Calculated properties

compound	case	theory	remark	energy of the pair of substitutional Ir and a vacancy on Rh sites above the most stable state of Ir there [eV]
Ir migration along the Ti-terminated Rh(111)/TiN(111) coincidence interface	16:13 coincidence cell, rotation angle 13.9°, TiN strained by -0.4% and -0.4%	DFT-r2SCAN	this method missed its lab check; an idealized interface; metastable, as the host can rebuild around the defect	1.40